Simulation summary

Formula	Space group	System	Functional	Remark	Result
Ge3Se4O2	P1	-1.2% biaxial strain in the (010) plane	LDA	-	energy relative to the unstrained cell 1.476 meV/atom; mean in-plane stress, positive in tension -0.903 GPa
Ta2Si3C4Ge	I-4m2	-3% biaxial strain in the (110) plane	LDA	-	density of states within about 0.2 eV of the Fermi level 0.535 states/eV per atom
In2Al2PAsSb2	#42	-	r2SCAN	-	lowest optical phonon at the zone centre (negative if imaginary) 63.83 cm⁻¹
Ga2FeTe4	#111	-	HSE12s	not the ground state	magnetic moment 0.6 μB per atom
Al8CoFeCr2	#139	-	AM05	not the ground state	volume 13 Å³ per atom
PbRaSe2	#166	-	r2SCAN	-	lowest optical phonon at the zone centre (negative if imaginary) 30.98 cm⁻¹; mean electronic relative permittivity 7.476; long-wavelength refractive index (mean over directions) 2.734
Au2GaScO6	#10	-	PBEsol	-	volume 12 Å³ per atom
Hf2S	#194	biaxially strained by -1.2% in the (10-10) plane	HSE06	doubtful	density of states within about 0.2 eV of the Fermi level 0.303 states/eV per atom